Computed values

## amorphous SiO2 with 4.1 OH per nm², etch step (*O)SiF3 + HF(g) + HF(g) → *OH + HF(g) + SiF4(g) (HF breaking the last Si-O back bond, with a second HF as the proton's relay; once the site has reacted with 2 HF), at a site where one Si atom starts bonded to F at 1.56, F at 1.57, F at 1.57, O at 1.60 Å, 1.45 nm² cell
HSE06-D3(BJ)//r2SCAN+rVV10 results
remark: not checked against measurements; one patch of a glass that a learned potential made; one site of one small amorphous model; the surface is metastable, as it has a lower form
pre-reaction coadsorption energy of both molecules, negative when bound: -0.91 eV
E_rxn, isolated reactants to isolated products: 0.01 eV
best-site net reaction energy including product desorption, relative to the separated reactants: -0.16 eV
reaction energy with products still adsorbed, relative to the separated reactants: -0.76 eV